First-principles data

Calculations on the reaction O-Si(NMe2)3* + NH3 → O-Si(NH2)(NMe2)2* + HNMe2 (co-reactant's ligand exchange; following O-H* + Si(NMe2)4 → O-Si(NMe2)3* + HNMe2; the grafted Si is bonded to one O of the surface) on (101) surface of α-cristobalite SiO₂ with 4.9 Q³ silanols per nm² (periodic cell with a 1.63 nm² cross section) with rev-vdW-DF2//r2SCAN+rVV10 (remark: r2SCAN+rVV10 missed its lab check on barriers; a higher saddle may lie on the way) yield an energy barrier relative to the adsorbed reactants of 1.39 eV, an E(TS) − E(separated reactants) of 0.73 eV and a backward activation energy from the adsorbed product complex of 1.31 eV. Calculations on the etch step (*Ge)(*GeH)2GeCl + H2O(g) → (*Ge)(*GeH)GeCl(OH) + *GeH2 (H2O breaking the Ge-Ge chain bond) on (110) surface of germanium with every outermost atom terminated by a single hydrogen atom (periodic slab with a lateral area of 1.36 nm²) with r2SCAN+rVV10 (remark: this method missed its lab check on barriers) yield an activation barrier relative to the adsorbed reactants of 2.46 eV, a ΔE‡ measured from the separated reactants of 2.22 eV and a back-reaction barrier of 1.02 eV.